Calculated properties

r2SCAN+U run on Co5CuLi8KSi5O20 [Cc] finished: net spin moment = 0.00 μB/atom